Computed values

Compound & Symmetry & Theory & net magnetization [μ_B/atom] \\
\hline
PtCrSbO6 & P42nm & r²SCAN+U & 0.0 \\
Ba2CuNpS5 (barium copper neptunium sulfide) & Cmc2_1, orthorhombic & r²SCAN+rVV10 & 0.0 \\
Ca7Ga3N2 (calcium gallium nitride) & Cmmm, orthorhombic & r2SCAN & 0.0 \\
BaCuPuO5 (barium copper plutonium oxide) & C2/c, monoclinic & r²SCAN+U & 0.0 \\
ScCrRu4Ga2 & P4/mmm & r2SCAN & 0.0 \\
Fe-Rh-Ir compound FeRh2Ir8 & C2/m, monoclinic & r2SCAN & 0.0 \\
Cs2NaGdP2 & Ibam & r²SCAN+rVV10 & 1.2 \\
LiBaPuO3 & P21/m & r2SCAN & 0.0 \\